Calculated properties

[DD-r²SCAN] monoclinic hafnium oxide, Mo interstitial defect (Mo_i), spin-polarized, total moment 1 μB at charge state +3 and 2 μB at charge state +2, not the lowest-energy structure but a metastable one at charge state +3 (remark: such barriers missed their lab check, and real ones can be far lower): classical barrier for electron capture at charge state +3 (configuration-coordinate diagram) = 1.97 eV, non-radiative electron-capture barrier by Marcus theory, starting from charge state +3 = 1.81 eV
[HSE06] β-Si3N4 [P63/m], Nb on Si's site, net spin 1 μB at charge 0 and 2 μB at charge -1 (remark: from an extrapolated curve; such barriers missed their lab check, and real ones can be far lower): classical barrier for electron capture at charge state 0 (configuration-coordinate diagram) = 0.37 eV
[HSE06] beta-gallium oxide, N incorporated on the O sublattice (N_O), O sublattice position coordinated by 3 Ga atoms, mean separation 1.87 Å, total spin magnetization 1 μB (charge state 0), 0 μB (charge state -1), metastable state of the -1 defect (remark: such barriers missed their lab check, and real ones can be far lower): classical barrier for electron capture at charge state 0 (configuration-coordinate diagram) = 0.00 eV, non-radiative electron-capture barrier by Marcus theory, starting from charge state 0 = 0.00 eV
[HSE06] silicon, C-vacancy complex (V_Si–C_Si), M_tot = 1 μ_B at q = +1, M_tot = 0 μ_B at q = 0 (remark: the spin is unsure; may be a broken-symmetry spin state; the carrier changes its orbital on the way; from an extrapolated curve; such barriers missed their lab check, and real ones can be far lower): classical barrier for electron capture at charge state +1 (configuration-coordinate diagram) = 0.88 eV
[HISS] quartz (silica) [P3221, #154], Au interstitial defect (Au_i), spin-polarized, total moment 1 μB at charge state 0 and 0 μB at charge state -1, not the lowest-energy structure but a metastable one at charge state -1 (remark: one charge is never the lowest (negative U); such barriers missed their lab check, and real ones can be far lower): classical barrier for electron capture at charge state 0 (configuration-coordinate diagram) = 0.49 eV, non-radiative electron-capture barrier by Marcus theory, starting from charge state 0 = 0.61 eV
[HSE06] 4H-silicon carbide, Ag interstitial defect (Ag_i), spin-polarized, total moment 1 μB at charge state 0 and 0 μB at charge state -1, not the lowest-energy structure but a metastable one at charge state -1 (remark: one charge is never the lowest (negative U); such barriers missed their lab check, and real ones can be far lower): classical barrier for electron capture at charge state 0 (configuration-coordinate diagram) = 0.01 eV, non-radiative electron-capture barrier by Marcus theory, starting from charge state 0 = 0.01 eV, ΔE_b for h⁺ capture (Marcus), initial charge state -1 = 2.45 eV
[r2SCAN] IGZO [P2/m, #10], complex of a vacancy on the O sublattice and Hf incorporated on the In sublattice (V_O–Hf_In), cation-ordered cell, In site with 6 O neighbours (mean In–O 2.19 Å), O site with 1 Ga + 3 In neighbours (mean 2.15 Å), total moment 0 μB at q = +3 and 1 μB at q = +2 (remark: one charge is never the lowest (negative U); the pair isn't bound at some charges; from an extrapolated curve; such barriers missed their lab check, and real ones can be far lower): classical barrier for electron capture at charge state +3 (configuration-coordinate diagram) = 0.14 eV, non-radiative electron-capture barrier by Marcus theory, starting from charge state +3 = 0.16 eV, ΔE_b for h⁺ capture (Marcus), initial charge state +2 = 0.19 eV
[HISS] wurtzite GaN [P63mc], As on N's site, net spin 1 μB at charge +1 and 0 μB at charge 0 (remark: from an extrapolated curve; such barriers missed their lab check, and real ones can be far lower): classical activation energy for hole capture at charge 0, from the CC diagram = 0.01 eV